First-principles data

Pca2₁ ZrO₂ with Lu on 12.5% and Nb on 12.5% of the cation sites (stress-free, one quasi-random Zr24Lu4Nb4O64 cell, uniform polarization reversal with the polar and spacer layers swapping roles) was studied in GGA-PBEsol (remark: not checked against measurements; another path to the same state is lower), where its switching barrier equals 84.0 meV per formula unit. cerium-doped HfO₂ in the polar Pca2_1 phase, Ce on 6.25% of cation sites (stress-free, one quasi-random Hf30Ce2O64 cell, uniform polarization reversal with the polar and spacer layers swapping roles) was studied in DFT-LDA (remark: not checked against measurements; another path to the same state is lower), where its switching barrier equals 126.0 meV per formula unit. Within r²SCAN, polar orthorhombic (Pca21) ZrO2 with In on 3.12% of the cation sites and Nb on 3.12% of the cation sites (stress-free, one quasi-random Zr30InNbO64 cell, lowest unconstrained path found for polarization reversal in 32 formula units) (remark: not checked against measurements) is found to have a switching barrier of 35.6 meV per formula unit. Within GGA-PBEsol, wz-GaN with a cation-site B concentration of 16.7% ((0001) film at +3% biaxial strain, one quasi-random Ga40B8N48 cell, uniform polarization reversal through the layered hexagonal structure) (remark: not checked against measurements) is found to have a switching barrier of 360.6 meV per formula unit and an energy of the reversed state relative to the start, with the dopants left in place of 5.0 meV per formula unit. wz-GaN with a cation-site B concentration of 16.7% (stress-free, one quasi-random Ga40B8N48 cell, uniform polarization reversal through the layered hexagonal structure) was studied in GGA-PBEsol (remark: not checked against measurements), where its switching barrier equals 391.6 meV per formula unit and its energy of the reversed state relative to the start, with the dopants left in place equals 3.1 meV per formula unit. wurtzite AlN co-doped with Be (16.7% of cation sites) and Hf (16.7% of cation sites) (stress-free, one quasi-random Al32Be8Hf8N48 cell, uniform polarization reversal through the layered hexagonal structure) was studied in DFT-LDA (remark: not checked against measurements), where its switching barrier equals 132.1 meV per formula unit, its energy of the reversed state relative to the start, with the dopants left in place equals -3.3 meV per formula unit and its spontaneous polarization (half the charge switched along c) equals 119.2 μC/cm². Pca2₁ HfO₂ with Ca on 6.25% and Mo on 6.25% of the cation sites (stress-free, one quasi-random Hf28Ca2Mo2O64 cell, uniform polarization reversal with oxygen crossing the cation planes, through Pbcm) was studied in r2SCAN+rVV10 (remark: not checked against measurements), where its switching barrier equals 145.1 meV per formula unit, its energy of the reversed state relative to the start, with the dopants left in place equals 2.6 meV per formula unit and its spontaneous polarization (half the charge switched along c) equals 67.9 μC/cm². Within DFT-LDA, polar orthorhombic (Pca21) Hf₀.₅Zr₀.₅O₂ with Gd on 6.25% of the cation sites and compensating vacancies on 1.56% of the O sites ((111) film at +3% biaxial strain, one quasi-random Hf15Zr15Gd2O63 cell, uniform polarization reversal through the tetragonal structure) (remark: not checked against measurements) is found to have a switching barrier of 16.4 meV per formula unit, an energy of the reversed state relative to the start, with the dopants left in place of 9.2 meV per formula unit and a spontaneous polarization (half the charge switched along c) of 41.0 μC/cm².